Simulation summary

compound	symmetry	case	method	result
Zr<sub>5</sub>KTe<sub>10</sub> (01-1) surface	P-1, triclinic	-	LDA	surface formation energy 0.10 J/m2
lanthanum tantalum oxynitride	P1, triclinic	neutral N vacancy defect	r2SCAN	change in net magnetic moment per vacancy 0.00 Bohr magnetons
InAu<sub>3</sub>Ca<sub>3</sub> (301) surface	Pnma, orthorhombic	-	r2SCAN	electron work function 3.18 eV
Zn<sub>2</sub>K<sub>3</sub>O<sub>4</sub>	C2/c, monoclinic	-	r2SCAN	maximum local magnetic moment 0.21 Bohr magnetons; saturation magnetization 0.08 T; absolute DOS spin polarization at E<sub>F</sub> 99 %; FM stabilisation energy against the most favourable competing order 4 meV per magnetic atom
GaNaP	C2/m, monoclinic	-	HSE06	calculated electronic band gap 1.05 eV
Bi<sub>2</sub>ZnCa<sub>2</sub>	Cmc2<sub>1</sub>, orthorhombic	-	r²SCAN+rVV10	rigidity modulus 22 GPa; Young's modulus 55 GPa
In<sub>3</sub>LaS<sub>6</sub>	P2<sub>1</sub>/m, monoclinic	-	r2SCAN	calculated electronic band gap 1.48 eV
C2SO4F4	P21/c	(101) surface	r²SCAN+rVV10	surface formation energy 0.12 J/m2
ζ′-GaAg<sub>2</sub>	-	-	r2SCAN	calculated density 9.42 g/cm3; decomposition energy (negative if stable) 0 meV per atom; cohesive energy per atom 2.87 eV per atom; density of states at the Fermi level 0.31 per eV per atom
NbGe	P2<sub>1</sub>3, cubic	isolated P impurity	r2SCAN	dilute heat of solution of P -1.20 eV; E<sub>sol</sub>(P) at the solubility limit 0.59 eV; P impurity relaxation volume Ω<sub>rel</sub> -3.8 Å^3
Ga<sub>2</sub>Zn<sub>3</sub>Se<sub>6</sub> (21-1) surface	C2, monoclinic	-	r2SCAN	surface formation energy 0.46 J/m2
ordered Hf<sub>2.5</sub>Zr<sub>1.5</sub>N (010) surface	Ibam, orthorhombic	-	r2SCAN	surface formation energy 2.03 J/m2
SnCu<sub>2</sub>Se<sub>2</sub>S	Cmc2<sub>1</sub>, orthorhombic	-	r²SCAN+rVV10	calculated density 5.52 g/cm3; decomposition energy (negative if stable) 43 meV per atom; cohesive energy per atom 3.71 eV per atom
Ta<sub>12</sub>AlGd<sub>3</sub>O<sub>36</sub>	Cm, monoclinic	-	r2SCAN	rigidity modulus 82 GPa; Young's modulus 203 GPa
antipovite (Cu<sub>5</sub>O<sub>10</sub>P<sub>2</sub>)	-	-	r²SCAN+U	rigidity modulus 41 GPa; Young's modulus 105 GPa
gadolinium chromite	Pnma, orthorhombic	-	r2SCAN	elongation of the crystal's equilibrium form 1.01; equilibrium morphology flatness 1.03; mean surface energy of the equilibrium morphology 1.68 J/m2; nanoparticle formation energy (size 5 nm) -3.001 eV per atom
CdSr<sub>3</sub>O<sub>4</sub>	Pm-3m, cubic	-	HISS	band gap calculated with HISS 2.59 eV; calculated HISS minimum direct gap minus fundamental gap 0.43 eV
GaTa<sub>3</sub>C	Cmcm, orthorhombic	-	revTPSS	atomic volume 14.4 Å³/atom
Mo<sub>5</sub>B<sub>6</sub>	Cmmm, orthorhombic	-	PBEsol	formation energy per atom -0.51 eV per atom
YHf2N3	P-3m1	-	PBEsol	rigidity modulus 170 GPa; Young's modulus 413 GPa
NiScB<sub>2</sub>	Pnma, orthorhombic	-	r2SCAN	formation energy per atom -0.64 eV per atom
beryllium chromite	Pnma, orthorhombic	-	r²SCAN+rVV10	atomic volume 8.9 Å³/atom
PdAl31Bi16Sb16	C2	-	r²SCAN+rVV10	atomic volume 30.4 Å³/atom
InRhSm	P-62m, hexagonal	-	r2SCAN	lowest antisite pair formation energy 1.52 eV